According to SevenNet-l3i5 (machine-learned potential), Na5HBr3F (Cm) has a lowest optical phonon at the zone centre (negative if imaginary) of -51.34 cm⁻¹.

At the PBEsol level, Ge2N2O (Cmc21) (ε_[010] = +1%, uniaxial) shows a lowest optical phonon at the zone centre (negative if imaginary) of 136.6 cm⁻¹, a mean electronic relative permittivity of 4.154 and a long-wavelength refractive index (mean over directions) of 2.038. When Ge2N2O (phase not stated) is measured, the refractive index is 1.8 (film, GeO2 layer nitrided by long ammonia anneal).

At the r²SCAN level, Al2BP2As (I-4m2) (-1% uniaxial strain along [100]) shows a lowest optical phonon at the zone centre (negative if imaginary) of 106.3 cm⁻¹, a mean lattice thermal conductivity at 300 K of 31.84 W/(m K), a lattice thermal conductivity across the c axis at 300 K of 37.11 W/(m K) and a mean lattice thermal conductivity at 300 K with a single isotope of each element of 32.01 W/(m K).

At the PBEsol+D3 level, chalcopyrite AlCuTe2 ((001) biaxial strain, ε = -1.6%) shows a lowest optical phonon at the zone centre (negative if imaginary) of 49.19 cm⁻¹.

At the MACE-MPA-0+D3(BJ) (machine-learned potential) level, chalcopyrite SnCdAs2 (+1.6% biaxial (110) strain at constant perpendicular cell length) shows a lowest optical phonon at the zone centre (negative if imaginary) of 29.74 cm⁻¹.

According to PBEsol0, KIrTe2 (P-3m1) has a lowest optical phonon at the zone centre (negative if imaginary) of 93.27 cm⁻¹.

According to B3LYP, Cs2Al2As2S (C2/m) (at 6 GPa) has a lowest optical phonon at the zone centre (negative if imaginary) of 60.02 cm⁻¹.

According to MACE-MPA-0 (machine-learned potential), Rh6Gd2BC (Fm-3m) has a lowest optical phonon at the zone centre (negative if imaginary) of 78.08 cm⁻¹.

According to PET-OMat-S (machine-learned potential), In2CuAgTe4 (I-42m) has a lowest optical phonon at the zone centre (negative if imaginary) of 36.31 cm⁻¹.

According to PET-OMat-S (machine-learned potential), Zn2Mg3S3Se2 (R3m) has a lowest optical phonon at the zone centre (negative if imaginary) of 33.31 cm⁻¹.

According to HSE06, NiCuLaP2 (I-4m2) (remark: doubtful: it relaxed to a cell whose proportions differ from the given one's by over 8%) has a lowest optical phonon at the zone centre (negative if imaginary) of -26.50 cm⁻¹.

According to r²SCAN, Sn4CuZn3Sc4 (Imm2) has a lowest optical phonon at the zone centre (negative if imaginary) of -78.33 cm⁻¹.